Simulation summary

HSE06 run on WMo2S6, Cr substituting for W in a sheet, 1 in 4 finished: VBM depth below vacuum = 6.3 eV
optB88-vdW run on CaTiN2 (Pmmn), (100) surface, 7.2 Å film finished: VBM depth below vacuum = 3.9 eV